Ga vacancy near the GaN(1-100)/SiO₂ interface, distance from interface 2 into GaN = 1.5 Å, 4 bonds to N | hybrid DFT (HSE06) (remark: one site in one model; the defect moves or rebonds away from this site; this method missed its lab check) | a_iso (69Ga, atom with the most spin, q = +2) 327.5 MHz